## C14 Laves phase TiCr2
r2SCAN results
magnetization M: 0.00 μB/atom

## Ta2GaSb3 (space group P-4m2)
r2SCAN results
magnetization M: 0.00 μB/atom

## Pr2Zn3Ge6 (space group Cmcm)
r2SCAN+rVV10 results
remark: 4f moments left out
magnetization M: 0.00 μB/atom

## CaSnO3 (space group Pnma)
r2SCAN+rVV10 results
magnetization M: 0.00 μB/atom

## SrZn2O3 (space group Cmc21)
r2SCAN0 results
magnetization M: 0.00 μB/atom

## Cu2InGaTe4 (space group I-4)
r2SCAN+rVV10 results
magnetization M: 0.00 μB/atom

## CaScIn (space group P63/mmc)
r2SCAN results
magnetization M: 0.00 μB/atom

## epsilon-NiIn
r2SCAN results
magnetization M: 0.00 μB/atom

## Pt3Pb2Te2 (space group Pmmn)
r2SCAN+rVV10 results
magnetization M: 0.00 μB/atom

## Cs2TeS2 (space group Cmc21)
r2SCAN+rVV10 results
magnetization M: 0.00 μB/atom

## CaV2O(PO4)2 (space group Pnma)
r2SCAN+U results
remark: the magnetic order is undecided
magnetization M: 0.29 μB/atom

## Sc2MgN (space group Cmcm)
r2SCAN results
remark: the magnetic order is undecided
magnetization M: 0.12 μB/atom

## BiCo2O6 (space group P-31m)
r2SCAN results
remark: the magnetic order is undecided
magnetization M: 0.15 μB/atom

## Ba3CdNb2O9 (space group P-3c1)
r2SCAN results
magnetization M: 0.00 μB/atom

## cubic SrVO3
r2SCAN results
magnetization M: 0.20 μB/atom

## TiGaSi (space group Cmcm)
PBEsol results
magnetization M: 0.00 μB/atom